Simulation summary

| Formula | Symmetry | Case | Method | Remark | Result | experimental value |
|---|---|---|---|---|---|---|
| Ag2SiTeO6 | R3, no. 146 | - | HSE06@PBE | doubtful | calculated widest gap near the Fermi level 2.231 eV | - |
| SnGeSiN4 | Pm, no. 6 | Ga dopant on a Sn site (site 1 of 2), substituted fraction x = 1/4 | HSEsol | - | calculated widest gap near the Fermi level 2.135 eV; calculated gap between filled and empty levels 0.000 eV; largest spin moment on one atom 0.212 μB | - |
| IGZO (InGaZnO4) | R3m, no. 160 | neutral O vacancy (next to 1 Ga and 3 In), calculated in a cell of 28 atoms | DFT-PBE | - | calculated widest gap near the Fermi level 0.578 eV; calculated gap between filled and empty levels 0.578 eV | undoped InGaZnO4 (R-3m): band gap = 3.5 eV (single crystal) |
| SnC3O8 | C2, no. 5 | Al dopant on a C site (site 1 of 2), substituted fraction x = 1/6 | HSE06@PBE | doubtful | calculated widest gap near the Fermi level 2.248 eV | - |
| LiPS3 | C2/m, no. 12 | neutral P on the Li site, calculated in a cell of 30 atoms | HSE06@PBE | - | calculated widest gap near the Fermi level 1.657 eV; calculated gap between filled and empty levels 1.657 eV | - |
| MoCr2Si6 | C222, no. 21 | neutral Cr on the Mo site, calculated in a cell of 36 atoms | DFT-PBEsol | - | calculated widest gap near the Fermi level 0.204 eV; calculated gap between filled and empty levels 0.204 eV | - |
| ZrSi5C6 | R3 | - | HSE06@PBE | - | calculated widest gap near the Fermi level 2.085 eV; calculated gap between filled and empty levels 2.085 eV | - |
| GaAl4As5 | Cm, no. 8 | - | PBE+D3(BJ) | - | calculated widest gap near the Fermi level 1.450 eV; calculated gap between filled and empty levels 1.450 eV | - |
| GaAlAs2 | P3m1, no. 156 | - | DFT-HSE06 | - | calculated widest gap near the Fermi level 1.671 eV; calculated gap between filled and empty levels 1.671 eV | - |
| Sc2CSe | R3m, no. 160 | neutral Sc vacancy (7-fold site), calculated in a cell of 28 atoms | r²SCANh | - | calculated widest gap near the Fermi level 0.799 eV; calculated gap between filled and empty levels 0.473 eV; net spin moment of the cell 3 μB; largest spin moment on one atom 0.931 μB | - |
| CoNiF4 | Cmmm, no. 65 | neutral F vacancy (next to 1 Co and 2 Ni), calculated in a cell of 24 atoms | DFT-PBE | - | calculated widest gap near the Fermi level 0.354 eV | - |
| zinc-blende beryllium sulfide | - | neutral S vacancy, calculated in a cell of 54 atoms | DFT-PBE | - | calculated widest gap near the Fermi level 2.107 eV; calculated gap between filled and empty levels 2.107 eV | undoped BeS (F-43m): band gap = 5.5 eV |